Computed values

Y$_2$AuZn (space group Pm) by GGA-PBEsol => calculated energy band gap 0.00 eV